First-principles data

- PbVO3 in P4mm, +1.5% (001) biaxial strain: r2SCAN (remark: doubtful) hole effective mass mh* harmonically averaged over directions 7.482 m0
- HfZrGeSiO8 in I-4, +0.8% (001) biaxial strain: PBE (remark: doubtful) hole effective mass mh* harmonically averaged over directions 1.533 m0
- Cd3F2Br2Cl2 in Fmmm, +0.5% uniaxial deformation along [001]: PBE (remark: doubtful) hole effective mass mh* harmonically averaged over directions 2.916 m0
- HfZr2TiO8 in I-4, +3% uniaxial deformation along [001]: revTPSS hole effective mass mh* harmonically averaged over directions 1.576 m0
- HfGeSi2O8 in Pmm2: rVV10 (remark: doubtful) hole effective mass mh* harmonically averaged over directions 1.391 m0
- Ba4CaSn5O15 in P4/mmm: PBEsol hole effective mass mh* harmonically averaged over directions 1.195 m0
- InAl4P5 in R3m, -3% uniaxial deformation along [0001]: LDA hole effective mass mh* harmonically averaged over directions 0.367 m0
- Al4P3As in Amm2: WC hole effective mass mh* harmonically averaged over directions 0.298 m0
- Sc2InGaSe6 in R3, -1% (0001) biaxial strain: rVV10 (remark: doubtful: the gap is so narrow that the bands may be inverted) hole effective mass mh* harmonically averaged over directions 0.470 m0
- RbKBrI in P4/mmm, +3.6% biaxial strain parallel to (001), zero out-of-plane strain: PBE hole effective mass mh* harmonically averaged over directions 1.443 m0, E_strain 9.176 meV atom⁻¹, average of the two in-plane principal stresses (tension taken as positive) 0.828 GPa
- rock-salt rubidium bromide, uniaxially strained by -3% along [001], zero transverse strain: PBE+D3(BJ) hole effective mass mh* harmonically averaged over directions 1.250 m0, E_strain 6.178 meV atom⁻¹, uniaxial tensile stress (negative in compression) -1.370 GPa
- InGa3Al2N6 in Cm, +1% uniaxial deformation along [010]: rSCAN hole effective mass mh* harmonically averaged over directions 0.556 m0
- In8Se5S3 in P3m1: PBE+D3 hole effective mass mh* harmonically averaged over directions 0.199 m0
- Ba2AlTaO6 in P4/mmm: PBEsol (remark: doubtful) hole effective mass mh* harmonically averaged over directions 1.487 m0
- R-niobium(V) oxide: PBEsol hole effective mass mh* harmonically averaged over directions 1.940 m0
- CdVAsO6 in P-1: r2SCAN (remark: doubtful) hole effective mass mh* harmonically averaged over directions 1.343 m0
- Bi2ScAlO6 in P4/mmm, under 16 GPa: PBE (remark: doubtful) hole effective mass mh* harmonically averaged over directions 1.327 m0
- silver plumbite in C2/c, +3% (001) biaxial strain: PBE (remark: doubtful) hole effective mass mh* harmonically averaged over directions 1.047 m0
- GeSnO2 in P4mm: rev-vdW-DF2 hole effective mass mh* harmonically averaged over directions 1.130 m0
- HfZr2SnO8 in Amm2: PBEsol hole effective mass mh* harmonically averaged over directions 1.512 m0
- CaCd2P2 in P-3m1, -2% (0001) biaxial strain: GLLB-SC hole effective mass mh* harmonically averaged over directions 0.248 m0
- SnGe3Se4 in Pm, +3% biaxial strain parallel to (001), zero out-of-plane strain: LDA hole effective mass mh* harmonically averaged over directions 0.595 m0, E_strain 14.06 meV atom⁻¹, average of the two in-plane principal stresses (tension taken as positive) 3.030 GPa
- Sn2S3O12 in R-3, -3% biaxial strain in the (0001) plane: rev-vdW-DF2 (remark: doubtful) hole effective mass mh* harmonically averaged over directions 7.944 m0
- vacancy-ordered double perovskite rubidium hexabromostannate: r2SCAN (remark: doubtful) hole effective mass mh* harmonically averaged over directions 1.178 m0